Simulation summary

Within ωB97M-V/SMD//B3LYP-D4 with 12 explicit outer waters, aqueous [Cu(NH3)4]⁺ (tetrahedral, singlet) is found to have a net IAO charge on the outer-sphere waters of 0.01 e.
Within r²SCAN+rVV10, SiMe3(OH) adsorbed on Si(100)-(2×1), with one OH and one H on each dimer, and every OH on the same side of the row (coverage 0.85 per nm², intact) is found to have a net Bader charge of the adsorbate of 0.01 e and an E_vac(after adsorption) − E_vac(before adsorption) of -0.17 eV.
Within a collision-limit estimate on ωB97M(2)//PBE0-D3(BJ), the gas-phase reaction SnEt2 → SnEt + Et (remark: not checked against measurements) is found to have a log₁₀ of the upper-bound high-pressure-limit rate coefficient in s⁻¹ at 200 °C of -4.3, a log₁₀ of the upper-bound high-pressure-limit rate coefficient in s⁻¹ at 300 °C of -0.1 and a log₁₀ of the upper-bound high-pressure-limit rate coefficient in s⁻¹ at 400 °C of 2.8.
Within harmonic transition-state theory on RPBE//rev-vdW-DF2, Al(N(CH3)2)I* decomposition to AlI* and N(CH3)2* on the Al termination of Al3Ta(110) (remark: the surface itself rearranges) is found to have a log10 of the reverse rate coefficient in s⁻¹ per surface site at 300 °C, for unit coverages of the reacting species of 9.1.